Calculated properties

Crystal & Symmetry & Case & Functional & Remark & Result \\
\hline
HfZrO4 & Pc & vacancy of O next to interstitial H, on the O site with 2 Hf + 2 Zr neighbours at a mean 2.19 Å, net spin 0 μB at charge -1 and 1 μB at charge -2, in a metastable form at charge -2 & DFT-r2SCAN & one charge would lose its carrier to a band; such values missed their lab check & E(q = -1, R$_{eq}$ of q = -2) − E(q = -1, R$_{eq}$ of q = -1) 0.72 eV; S (q = -1, from the q = -2 geometry) 20; effective vibrational energy ħΩ of the charge -1 state along the -1/-2 configuration coordinate 27 meV; effective vibrational energy ħΩ of the charge -2 state along the -1/-2 configuration coordinate 22 meV \\
Mo transport along the (10$\bar{1}$1)/[1$\bar{2}$10] symmetric tilt grain boundary in hexagonal close-packed Ru & - & - & DFT-r2SCAN & this method missed its lab check & segregation energy referenced to the solute's lowest-energy site in bulk Ru (negative values favor segregation) -0.23 eV \\
wet-etch reaction in which aqueous OH⁻ breaks the Si-Si bond of silicon modeled as a Si(OH)$_{3}$-SiH$_{2}$SiH$_{3}$ cluster & - & with 3 extra explicit water molecules and 1 M etchant, via an associative route & ωB97M-V/SMD//B3LYP-D4 & this method missed its lab check & gas-phase ΔE$_{el}$ part of the activation Gibbs energy at 25 °C 24.4 kJ/mol; continuum solvation contribution to ΔG‡ at 25 °C 21.3 kJ/mol; vibrational zero-point term in the activation Gibbs energy at T = 25 °C -3.3 kJ/mol; thermal enthalpy contribution to the Gibbs free energy of activation at 25 °C -2.4 kJ/mol; -TΔS term in the Gibbs free energy barrier at 25 °C 6.5 kJ/mol \\
amorphous In-Ga mixed oxide with a molar In-to-Ga ratio of 1:5 & - & O atom (bonded to 1 In and 2 Ga at 1.85 to 2.22 Å), quenched structure 8, no defects & r2SCAN with semicore states & such values missed their lab check; a learned potential made the glass & C_Q(¹⁷O) -5.40 MHz \\
reaction Mo(PF3)* → Mo* + PF3* on Mo/Si-terminated tetragonal MoSi2(110) & - & - & rev-vdW-DF2 & this method missed its lab check; a ligand is bound by another atom than usual; the saddle has no imaginary mode on a rigid slab & forward activation barrier from the adsorbed reactant 0.19 eV \\
AlN(0001) with a 3:4 ratio of adsorbed F to top-layer Al & - & surface F atom (bonded to Al; level with the adsorbate-free surface's top heavy atom; one of 3 alike) beside intact adsorbed ZrCl4, θ = 1.00 nm⁻² & PBEsol ΔSCF on r2SCAN+rVV10 geometries & its lab check passed, but had no case like this; the slab has an unscreened polarization field; the slab's own field lowers the top's lines by roughly 0.55 eV against the substrate's; a bond of the surface opens & F 1s BE (vs. E$_{vac}$ of the adsorbate-free surface, one-point calibration to experiment) 690.15 eV \\
the gas-phase ligand exchange Ta((CH3)3CN)(N(CH3)2)3 + Al(CH3)3 → Ta((CH3)3CN)(N(CH3)2)2(CH3) + Al(N(CH3)2)(CH3)2 & - & - & ωB97M-V//ωB97X-D3(BJ) & - & Eckart tunneling coefficient of the highest-lying transition state at 100 °C 1; Eckart tunneling coefficient of the highest-lying transition state at 200 °C 1; Eckart tunneling coefficient of the highest-lying transition state at 300 °C 1; Eckart tunneling coefficient of the highest-lying transition state at 400 °C 1 \\
m-ZrO$_{2}$ & - & Al–F complex ($\mathrm{Al_{Zr}}$–$\mathrm{F_{O}}$), charge +1, spin 1/2, on the O site with 3 Zr at a mean 2.09 Å, about C1 symmetry, nucleus: O with 3 Zr at 2.13 to 2.24 Å and 1 O at 2.38 Å, with the most spin & r2SCAN on HSE06 geometries & a lower, rearranged state exists; in a test radical the isotropic part was over 25% off the all-electron value & ¹⁷O isotropic hyperfine coupling constant -89.1 MHz; anisotropic ¹⁷O hyperfine coupling constant b (A∥ = a + 2b) -99.8 MHz \\
amorphous In-Ga-Zn oxide (In:Ga:Zn = 2:1:2) & - & O atom (bonded to 2 In and 2 Zn; 3.61 Å from the defect) at an O vacancy holding two H (charge +2; as one H on metal and a hydroxyl; the missing O was bonded to 1 In, 1 Ga and 1 Zn; nearest metals Ga at 1.7 Å, In at 2.3 Å, Zn at 2.4 Å, In at 3.3 Å and Zn at 3.4 Å) & DFT-r2SCAN & such values missed their lab check; a learned potential made the glass & C_Q(¹⁷O) -1.79 MHz; η (EFG) 0.68 \\
3C-SiC & F$\bar{4}$3m & Be at the Si position ($\mathrm{Be_{Si}}$), total magnetic moment 2 μB for q = 0 and 1 μB for q = -1 & DFT-HSE06 & the spin is unsure; from an extrapolated curve; such values missed their lab check & E(q = 0, R$_{eq}$ of q = -1) − E(q = 0, R$_{eq}$ of q = 0) 0.35 eV; S (q = 0, from the q = -1 geometry) 6.1 \\
6-atom In nanocluster on Mo(110) with O occupying threefold hollows in a (2×1) superstructure at 50% of a monolayer & - & best structure from the search, no reaction with the substrate & DFT-PBEsol & the same calculation in r2SCAN+rVV10 missed its lab check; a larger cell may hold a lower, longer shape & cluster binding energy per atom vs. separated adatoms on the surface (positive = bound) 0.08 eV; E$_{detach}$ (one atom to an isolated adatom) 0.17 eV; E$_{b}$ = (E$_{slab}$ + n E$_{atom}$ − E$_{cluster}$/slab)/n 2.80 eV; splitting energy into 4-atom + 2-atom adsorbed clusters 0.10 eV; splitting energy into 3-atom + 3-atom adsorbed clusters -0.13 eV \\
antipolar Pbca-Hf$_{0.5}$Zr$_{0.5}$O$_{2}$ with 6.25% of the host cations replaced by strontium and 12.5% by niobium & - & zero pressure, one Hf$_{13}$Zr$_{13}$Nb$_{4}$Sr$_{2}$O$_{64}$ SQS & r2SCAN+rVV10 & - & average Bader charge per Nb atom 2.87 e; average Bader charge per Hf atom 2.73 e; average Bader charge per Zr atom 2.69 e; average Bader charge per Sr atom 1.59 e; average Bader charge per O atom -1.33 e \\
amorphous phase of In-Ga-Zn-O with 1:3:2 cation stoichiometry & - & Ga atom (bonded to 4 O; 2.96 Å from the defect) at an O vacancy holding two H (charge 0; as two H on metals; the missing O was bonded to 2 Ga and 2 Zn; nearest metals Zn at 1.9 Å, Ga at 2.0 Å, Ga at 2.1 Å, Zn at 2.4 Å and Zn at 3.4 Å) & LAK on r2SCAN geometries & such values missed their lab check; a learned potential made the glass & ⁷¹Ga quadrupole coupling constant (C_Q) -18.6 MHz \\
rearranged form of bare C54-TiSi2(001), after adsorbing 5.1 S per nm² & - & removal of one surface atom as SiS(g), 1.57 nm² cell & RPBE//r2SCAN+rVV10 & not checked against measurements; a rebuilt layer, which a real surface needn't reach; an upper bound & energy required for removal at the least strongly held site found, any ligands being taken from the surface 3.65 eV \\
hydroxylated bixbyite In$_{2}$O$_{3}$(111), OH_br density = 3.4 nm⁻² (br = bridging) & - & reaction OH* + EtSH → SEt* + H2O (surface group's replacement), in-plane supercell area 1.78 nm² & r2SCAN+rVV10 & not checked against measurements; a barrierless path may exist; a higher saddle may lie on the way; the saddle covers only a later part of the step; the saddle covers only part of the step & E$_{a}$,rev (from adsorbed products) 0.45 eV \\
alpha-quartz SiO$_{2}$ & P3$_{2}$21 & F–Sn complex ($\mathrm{F_{O}}$–$\mathrm{Sn_{Si}}$), most stable geometry for each charge state & DFT-HSE06 & not checked against measurements & lowest of the three principal elastic dipole components, charge +1, Fermi level pinned to the VBM (positive = lattice dilation) -4.5 eV; elastic dipole P$_{mid}$ (intermediate eigenvalue, positive for outward expansion of the crystal), charge +1, E$_{F}$ = VBM 0.3 eV; largest principal value of the elastic dipole tensor in charge state +1 with the Fermi level at the VBM (positive for lattice expansion) 7.6 eV \\
a-ZrO$_{2}$/a-Al$_{2}$O$_{3}$ stack & - & Al atom (bonded to 4 O at 1.75 to 1.77 Å; 2.2 Å from the defect's centre; 3.2 Å into the amorphous Al2O3 from the interface) at an O vacancy (charge +2; 1.1 Å into the amorphous Al2O3 from the interface) in a stack & DFT-HSE06 & one small model of the interface & IAO partial charge on Al in the ground state 1.35 e \\
amorphous phase of In-Ga-Zn-O with 1:4:1 cation stoichiometry & - & Ga atom (bonded to 4 O; 3.80 Å from the defect) at interstitial H (charge -1; as H on metal; nearest metals In at 1.7 Å, Ga at 2.6 Å, In at 2.7 Å, Ga at 2.8 Å and Zn at 2.8 Å) & DFT-r2SCAN & such values missed their lab check; a learned potential made the glass; usually not the lowest form at this charge & ⁷¹Ga quadrupole coupling constant (C_Q) -12.6 MHz; η (EFG) 0.77 \\
VAl3 & I4/mmm & cleavage on the (110) plane, D022 structure, cut between atomic planes 1.32 Å apart, with Al outermost on one side and V and Al on the other & r2SCAN+rVV10 on r2SCAN geometries & not checked against measurements; r2SCAN probably overstates the clean faces' magnetism & work of cleavage into two relaxed (1×1) surfaces 4.33 J m-2; unrelaxed cleavage energy (total for both faces) 4.50 J m-2; rigid-block cohesive strength estimated at the separation of maximum traction in r2SCAN 30.6 GPa \\
clean Si(001)-2×1 at an in-plane strain of +3.0% & - & reaction Te (adatom) + Si (top layer) → Te (top layer) + Si (adatom) (an adatom's exchange into the top layer), in-plane supercell area 2.51 nm² & RPBE//r2SCAN+rVV10 & not checked against measurements; a bare dimer is flat rather than buckled in some state; its electronic state is in doubt; on this stretched face a flat dimer may be lower & reaction barrier, largest energy increase from a minimum to a saddle 2.08 eV \\
gaseous GeCl2(NEtMe) & - & name: dichloro(ethylmethylamido)germanium & CCSD(T)//ωB97X-D3(BJ) & not checked against measurements; the ion is at best metastable & adiabatic ionization potential 7.20 eV \\
Ta6/Pt(111) & - & lowest-energy flat-lying configuration & r2SCAN+rVV10 & the program warned about an electronic state & minimum Ta-Ta interatomic distance in the cluster 2.71 angstrom; min. distance to a surface platinum atom 2.47 angstrom; sum of the Bader charges of the cluster atoms 4.83 e; sum of the Hirshfeld spin moments of the cluster atoms 0.0 μ_B; cluster–support adhesion energy, E$_{adh}$ (gas-phase cluster fixed in the adsorbed geometry as reference, positive for binding) 27.11 eV \\
aqueous cleavage of the Si-O bond of Si(OH)3-OH by OH⁻ with N(CH3)4⁺ & - & explicit solvation by 3 extra waters, 1 molar etchant in preassociated form, associative channel & PBE0-D3(BJ)/SMD//B3LYP-D4 & this method missed its lab check & Gibbs free energy of association of the separated reactants into the reactant complex at 25 °C -19.1 kJ/mol; G(TS1) − G(separated reactants) for Si–O formation at 25 °C 34.8 kJ/mol; ΔG$_{IM}$ relative to the sum of the isolated reactants (adduct intermediate, T = 25 °C) 12.2 kJ/mol; G$_{rel}$(TS2) at 25 °C (Si–O bond rupture, isolated reactants = 0) 36.6 kJ/mol; ΔG of the product complex vs. separated reactants (25 °C) -21.6 kJ/mol \\
solid Gd(C5Me5)2(C6H8N) (C6H8N has SMILES Cc1ccc(C)[n-]1) & - & molecular crystal, space group P21/c, 4 formula units per primitive cell, hypothetical packing copied from the Y analogue & rev-vdW-DF2 & - & mean r(Gd–N) 2.319 angstrom; mean r(Gd–C) 2.683 angstrom; shortest intermolecular C···H distance 2.51 angstrom; shortest intermolecular H···H distance 2.15 angstrom; shortest intermolecular C···C distance 3.42 angstrom \\